Calculated properties

| Formula | Symmetry | Case | Method | Energy of formation [eV] |
|---|---|---|---|---|
| Sc5Se8 | C2/m | neutral Sc interstitial, 26-atom cell, Se-rich | MACE-MPA-0 (machine-learned potential) | 0.19 |